First-principles data

With r2SCAN with semicore states, we obtain for an O atom (bonded to 1 In, 1 Ga and 2 Zn at 1.85 to 2.36 Å) in amorphous InGaZnO4 (pristine, quenched model 4) (remark: such values missed their lab check; a learned potential made the glass) a ¹⁷O C_Q of -3.25 MHz.